[PBEsol+DMFT] MoAu₅ (P6̄2m, hexagonal), -1% biaxial strain in the (0001) plane: largest lasting magnetic moment of any d shell in the paramagnetic regime = 1.115 μ_B, maximum instantaneous local moment of a d shell = 2.171 μ_B, mass enhancement m*/m = 2.027
[PBEsol+DMFT] WCr₄ (I4/m, tetragonal): largest lasting magnetic moment of any d shell in the paramagnetic regime = 0.117 μ_B, maximum instantaneous local moment of a d shell = 1.922 μ_B, mass enhancement m*/m = 1.222
[PBEsol+DMFT] MgCo2Pb (P4/mmm): largest lasting magnetic moment of any d shell in the paramagnetic regime = 0.287 μ_B, maximum instantaneous local moment of a d shell = 1.361 μ_B, mass enhancement m*/m = 1.704
[PBEsol+DMFT] rhombohedral lanthanum orthoferrite (R3̄c, rhombohedral), +2% uniaxial strain along [11-20], other dimensions held: largest lasting magnetic moment of any d shell in the paramagnetic regime = 4.655 μ_B, maximum instantaneous local moment of a d shell = 4.686 μ_B
[PBEsol+DMFT] CoNi₄ (R3̄m, rhombohedral), +1.2% uniaxial strain along [0001]: largest lasting magnetic moment of any d shell in the paramagnetic regime = 0.946 μ_B, maximum instantaneous local moment of a d shell = 1.655 μ_B, mass enhancement m*/m = 2.259
[PBEsol+DMFT] PtV₂S₂Se₄ (C2/m, monoclinic): largest lasting magnetic moment of any d shell in the paramagnetic regime = 0.036 μ_B, maximum instantaneous local moment of a d shell = 1.792 μ_B, mass enhancement m*/m = 1.095
[PBEsol+DMFT] RuCo₂Al₃ (P4/mmm, tetragonal): largest lasting magnetic moment of any d shell in the paramagnetic regime = 0.122 μ_B, maximum instantaneous local moment of a d shell = 1.362 μ_B, mass enhancement m*/m = 1.296
[PBEsol+DMFT] Na₂ScRuO₆ (P4/mmm, tetragonal), P4/mmm order with 67% unlike pairs: largest lasting magnetic moment of any d shell in the paramagnetic regime = 0.501 μ_B, maximum instantaneous local moment of a d shell = 1.737 μ_B, mass enhancement m*/m = 1.277
[PBEsol+DMFT] LiNbSe₃ (R3̄, rhombohedral): largest lasting magnetic moment of any d shell in the paramagnetic regime = 0.000 μ_B, maximum instantaneous local moment of a d shell = 1.647 μ_B
[PBEsol+DMFT] Ba2HfNbO6 (Fm-3m), +2% biaxial strain in the (111) plane: largest lasting magnetic moment of any d shell in the paramagnetic regime = 0.450 μ_B, maximum instantaneous local moment of a d shell = 1.483 μ_B, mass enhancement m*/m = 1.514
[PBEsol+DMFT] RhCo₇ (P6̄m2, hexagonal), -2.4% biaxial strain in the (11-20) plane: largest lasting magnetic moment of any d shell in the paramagnetic regime = 0.905 μ_B, maximum instantaneous local moment of a d shell = 1.657 μ_B, mass enhancement m*/m = 2.275
[PBEsol+DMFT] Hf₂MoSe₂Te₄ (P3m1, trigonal): largest lasting magnetic moment of any d shell in the paramagnetic regime = 0.204 μ_B, maximum instantaneous local moment of a d shell = 1.849 μ_B, mass enhancement m*/m = 1.096
[PBEsol+DMFT] VSn₄S₁₀ (P3̄m1, trigonal): largest lasting magnetic moment of any d shell in the paramagnetic regime = 1.100 μ_B, maximum instantaneous local moment of a d shell = 1.958 μ_B, mass enhancement m*/m = 2.020
[PBEsol+DMFT] NiCoGe (I4mm, tetragonal): largest lasting magnetic moment of any d shell in the paramagnetic regime = 0.362 μ_B, maximum instantaneous local moment of a d shell = 1.426 μ_B, mass enhancement m*/m = 1.572
[PBEsol+DMFT] Mn3IrN (Pm-3m) (remark: not the ground state): largest lasting magnetic moment of any d shell in the paramagnetic regime = 1.264 μ_B, maximum instantaneous local moment of a d shell = 2.360 μ_B, mass enhancement m*/m = 2.506
[PBEsol+DMFT] VCo₄Ga₃ (Cmmm, orthorhombic), Cmmm order with 33% unlike pairs: largest lasting magnetic moment of any d shell in the paramagnetic regime = 0.346 μ_B, maximum instantaneous local moment of a d shell = 1.799 μ_B, mass enhancement m*/m = 1.641